{"formula": "B1-phase AlN with Ca occupying 4.17% and Zr occupying 4.17% of cation sites", "case": "stress-free, one quasi-random Al44Ca2Zr2N48 cell", "xc": "HSE06 on r2SCAN+rVV10 geometries", "remark": "not checked against measurements", "valence-band-edge shift from the wurtzite phase, referenced to the anions [eV]": 0.55, "CBM offset from the wurtzite phase with alignment at the anions [eV]": -0.37}
{"formula": "calcium and germanium co-doped zinc blende GaN, 16.7 at.% Ca and 16.7 at.% Ge on the cation sublattice", "case": "stress-free, one quasi-random Ga32Ca8Ge8N48 cell", "xc": "HSE06 on r2SCAN+rVV10 geometries", "remark": "not checked against measurements", "valence-band-edge shift from the wurtzite phase, referenced to the anions [eV]": -0.13, "CBM offset from the wurtzite phase with alignment at the anions [eV]": -0.04}
{"formula": "rs-GaN with 50 cation% Sc", "case": "stress-free, one quasi-random Ga24Sc24N48 cell", "xc": "HSE06 on r2SCAN+rVV10 geometries", "remark": "not checked against measurements", "valence-band-edge shift from the wurtzite phase, referenced to the anions [eV]": 0.78, "CBM offset from the wurtzite phase with alignment at the anions [eV]": -0.68}
{"formula": "zinc blende AlN with Zn on 8.33% of the cation sites and Si on 8.33% of the cation sites", "case": "stress-free, one quasi-random Al40Zn4Si4N48 cell", "xc": "HSE06 on r2SCAN+rVV10 geometries", "remark": "not checked against measurements", "valence-band-edge shift from the wurtzite phase, referenced to the anions [eV]": 0.38, "CBM offset from the wurtzite phase with alignment at the anions [eV]": -0.91}
{"formula": "B1-phase AlN with Zn occupying 8.33% and Zr occupying 8.33% of cation sites", "case": "stress-free, one quasi-random Al40Zn4Zr4N48 cell", "xc": "HSE06 on r2SCAN+rVV10 geometries", "remark": "not checked against measurements", "valence-band-edge shift from the wurtzite phase, referenced to the anions [eV]": 0.31, "CBM offset from the wurtzite phase with alignment at the anions [eV]": -0.17}
{"formula": "layered hexagonal AlN doped with 33.3 cat% Gd, held flat", "case": "stress-free, one quasi-random Al32Gd16N48 cell", "xc": "HSE06 on r2SCAN+rVV10 geometries", "remark": "not checked against measurements; 4f levels left out", "valence-band-edge shift from the wurtzite phase, referenced to the anions [eV]": 0.84, "CBM offset from the wurtzite phase with alignment at the anions [eV]": -0.54}
{"formula": "zinc blende Al0.83Sc0.17N in which O replaces 12.5% of the anions and 4.17% of the cation sites are vacant for charge compensation", "case": "stress-free, one quasi-random Al38Sc8N42O6 cell", "xc": "HSE06 on r2SCAN+rVV10 geometries", "remark": "not checked against measurements", "valence-band-edge shift from the wurtzite phase, referenced to the anions [eV]": -0.56, "CBM offset from the wurtzite phase with alignment at the anions [eV]": -0.99}
{"formula": "zinc blende GaN with Lu on 33.3% of the cation sites", "case": "stress-free, one quasi-random Ga32Lu16N48 cell", "xc": "HSE06 on r2SCAN+rVV10 geometries", "remark": "not checked against measurements", "valence-band-edge shift from the wurtzite phase, referenced to the anions [eV]": -0.09, "CBM offset from the wurtzite phase with alignment at the anions [eV]": -0.12}
{"formula": "B-substituted Al0.67Sc0.33N in the zinc blende structure, with a B cation site fraction of 8.33%", "case": "stress-free, one quasi-random Al28Sc16B4N48 cell", "xc": "HSE06 on r2SCAN+rVV10 geometries", "remark": "not checked against measurements", "valence-band-edge shift from the wurtzite phase, referenced to the anions [eV]": 0.23, "CBM offset from the wurtzite phase with alignment at the anions [eV]": -0.54}
{"formula": "rock-salt AlN with 12.5% Si substitution and 4.17% compensating cation vacancies (both per cation site)", "case": "stress-free, one quasi-random Al40Si6N48 cell", "xc": "HSE06 on r2SCAN+rVV10 geometries", "remark": "not checked against measurements", "valence-band-edge shift from the wurtzite phase, referenced to the anions [eV]": -0.55, "CBM offset from the wurtzite phase with alignment at the anions [eV]": 0.65}
{"formula": "rock salt Ga0.75Sc0.25N with Gd on 8.33% of the cation sites", "case": "stress-free, one quasi-random Ga32Sc12Gd4N48 cell", "xc": "HSE06 on r2SCAN+rVV10 geometries", "remark": "not checked against measurements; 4f levels left out", "valence-band-edge shift from the wurtzite phase, referenced to the anions [eV]": 0.59, "CBM offset from the wurtzite phase with alignment at the anions [eV]": -0.25}
{"formula": "rs-AlN with 25 cation% In", "case": "stress-free, one quasi-random Al36In12N48 cell", "xc": "HSE06 on r2SCAN+rVV10 geometries", "remark": "not checked against measurements", "valence-band-edge shift from the wurtzite phase, referenced to the anions [eV]": 0.58, "CBM offset from the wurtzite phase with alignment at the anions [eV]": 1.25}